First-principles data

When GaMe3 adsorbed on Ge(100)-(2×1), with one Cl on each dimer atom (coverage 0.78 per nm², reacted: split into GaC2H6Cl (with Cl from the surface, unbound) and CH3 (on Ge), 1 Ga-C bond opened) is calculated with ωB97M-V//r2SCAN+rVV10 (remark: not checked against measurements; other products may be lower), the reactive chemisorption energy, gas-phase reference (negative = exothermic) is -1.67 eV. When AlMe2Cl adsorbed on AlN(0001), with three F for every four top Al atoms (coverage 1.00 per nm², reacted: split into AlC2H6 (on Al and F) and Cl (on Al), 1 Al-Cl bond opened) is calculated with HSE06-D3//r2SCAN+rVV10 (remark: not checked against measurements; the slab has an unscreened polarization field; counts from the monomer, though the vapour can be largely dimers; other products may be lower), the reactive chemisorption energy, gas-phase reference (negative = exothermic) is -4.07 eV. When ZnEt2 adsorbed on fluorinated rutile TiO2(110), with 5.2 terminal F and 5.2 bridging F per nm² (coverage 0.87 per nm², reacted: its Zn on 2 F and 1 O, rearranged, and in the adsorbate 1 Zn-C bond opened and 1 Zn-H and 1 C-C bonds formed) is calculated with r2SCAN+rVV10 (remark: not checked against measurements; depends on the slab's thickness; the surface is metastable, as it has a lower form; other products may be lower), the reactive chemisorption energy, gas-phase reference (negative = exothermic) is -2.82 eV. When clean monoclinic ZrO2(-111) substrate after HCl adsorption (coverage 0.75 per nm², reacted: split into Cl (on Zr) and H (on O), 1 Cl-H bond opened) is calculated with rev-vdW-DF2//r2SCAN+rVV10 (remark: not checked against measurements), the reactive chemisorption energy, gas-phase reference (negative = exothermic) is -1.86 eV. We ran rev-vdW-DF2//r2SCAN+rVV10 on Hf(NMe2)4 adsorbed on hydroxylated β-Ga2O3(010), with 5.8 terminal OH and 5.8 bridging OH per nm² (coverage 0.73 per nm², reacted: HfC8H26N4 (with H2 from the surface, on O)) (remark: not checked against measurements; other products may be lower) and found that its reactive chemisorption energy, gas-phase reference (negative = exothermic) is -2.82 eV. We ran HSE06-D3//r2SCAN+rVV10 on atomic O adsorbed on α-cristobalite SiO2(101) with 4.9 single silanols per nm² (coverage 0.61 per nm², reacted: O2H (with OH from the surface, on Si)) (remark: the same calculation in r2SCAN+rVV10 missed its lab check; other products may be lower) and found that its reactive chemisorption energy, gas-phase reference (negative = exothermic) is -1.70 eV. When HfI4 adsorbed on a bare CoSi2(111) slab with a Si-Co-Si surface trilayer (coverage 0.91 per nm², reacted: split into HfI3 (on Co and Si) and I (on Co and Si), 1 Hf-I bond opened) is calculated with vdW-DF2 (remark: not checked against measurements; other products may be lower), the reactive chemisorption energy, gas-phase reference (negative = exothermic) is -0.74 eV. We ran r2SCAN+rVV10 on TiCl4 adsorbed on bare rutile SnO2(110) (coverage 0.78 per nm², reacted: split into TiCl3 (on O and Sn) and Cl (on Sn), 1 Ti-Cl bond opened) (remark: not checked against measurements; depends on the slab's thickness; other products may be lower) and found that its reactive chemisorption energy, gas-phase reference (negative = exothermic) is -3.74 eV. We ran HSE06-D3//r2SCAN+rVV10 on NH2 adsorbed on Si0.5Ge0.5(100), with OH on each dimer's Si and H on its Ge, on alternate sides of the row (coverage 0.82 per nm², reacted: NH3 (with H from the surface, unbound)) (remark: not checked against measurements; one random arrangement of the alloy; other products may be lower) and found that its reactive chemisorption energy, gas-phase reference (negative = exothermic) is -2.41 eV. We ran RPBE-D3//r2SCAN+rVV10 on HfI4/α-Al2O3(0001) (clean surface) (coverage 0.73 per nm², reacted: split into HfI3 (on Al and O) and I (on Al), 1 Hf-I bond opened) (remark: not checked against measurements; other products may be lower) and found that its reactive chemisorption energy, gas-phase reference (negative = exothermic) is -4.81 eV. We ran r2SCAN+rVV10 on AlMe2(OiPr) adsorbed on bare Ni(111) (coverage 1.20 per nm², reacted: split into AlC4H10O (on Ni) and CH3 (on Ni), 1 Al-C bond opened) (remark: this method missed its lab check; counts from the monomer, though the vapour can be largely dimers; other products may be lower) and found that its reactive chemisorption energy, gas-phase reference (negative = exothermic) is -2.55 eV. We ran RPBE on SiH3(OH) adsorbed on bare Cu(111) (coverage 1.14 per nm², reacted: split into SiOH3 (on Cu) and H (on Cu), 1 Si-H bond opened) (remark: the same calculation in r2SCAN+rVV10 missed its lab check; other products may be lower) and found that its reactive chemisorption energy, gas-phase reference (negative = exothermic) is -0.15 eV.